Calculated properties

Q: What does PBEsol give for high quartz (SiO2) (biaxially strained by -0.5% in the (0001) plane)?
A: The ΔE vs. the undeformed cell is 0.370 meV/atom and the average in-plane stress (tensile positive) is -0.699 GPa.

Q: What does CHGNet 0.3.0 (machine-learned potential) give for InGaScAlO6 in R3 (+1% uniaxial deformation along [0001])?
A: The ΔE vs. the undeformed cell is 0.508 meV/atom and the uniaxial normal stress (compression negative) is 1.532 GPa.

Q: What does SevenNet-l3i5 (machine-learned potential) give for Mg14AgSb in P-6m2 (ε = +2% along [0001], all other strain components zero)?
A: The ΔE vs. the undeformed cell is 1.345 meV/atom and the uniaxial normal stress (compression negative) is 0.963 GPa.

Task: estimate the PBE result for Y2TaAsO8 in Cm (biaxially strained by -2% in the (100) plane).
Answer: ΔE vs. the undeformed cell 8.855 meV/atom and average in-plane stress (tensile positive) -5.755 GPa

Task: estimate the MACE-MPA-0 (machine-learned potential) result for Y4BiAsO4 in C2/m (-3% uniaxial deformation along [010]).
Answer: ΔE vs. the undeformed cell 4.687 meV/atom and uniaxial normal stress (compression negative) -2.558 GPa

Q: What does MACE-MPA-0 (machine-learned potential) give for Ti3Co3Ge2Si in P-6 (biaxially strained by +1.5% in the (10-10) plane)?
A: The ΔE vs. the undeformed cell is 4.622 meV/atom and the average in-plane stress (tensile positive) is 3.564 GPa.

Q: What does r2SCAN give for Ti2S3O in Amm2 (-0.8% uniaxial strain along [010]) (remark: doubtful: it includes the strain energy of another functional's geometry)?
A: The ΔE vs. the undeformed cell is 2.006 meV/atom.

Q: What does Stillinger-Weber (force field) give for CdHgZn2Se4 in P3m1 (biaxially strained by -1% in the (11-20) plane)?
A: The ΔE vs. the undeformed cell is 1.645 meV/atom and the average in-plane stress (tensile positive) is -1.057 GPa.

Task: estimate the PET-OMAD-S (machine-learned potential) result for In3AlP4 in R3m (+2% biaxial strain in the (0001) plane, other dimensions held).
Answer: ΔE vs. the undeformed cell 9.436 meV/atom and average in-plane stress (tensile positive) 2.991 GPa

Task: estimate the PBE result for α-BiB3O6 (biaxially strained by +1.5% in the (100) plane).
Answer: ΔE vs. the undeformed cell 0.959 meV/atom and average in-plane stress (tensile positive) 0.815 GPa

Task: estimate the MACE-MPA-0 (machine-learned potential) result for Pt2Al3 in P-3m1 (biaxially strained by -0.8% in the (0001) plane).
Answer: ΔE vs. the undeformed cell 1.620 meV/atom and average in-plane stress (tensile positive) -2.018 GPa

Q: What does PET-MAD-S 1.6 (machine-learned potential) give for Ti3V2N5 in Immm (-1% uniaxial deformation along [100])?
A: The ΔE vs. the undeformed cell is 0.993 meV/atom and the uniaxial normal stress (compression negative) is -3.476 GPa.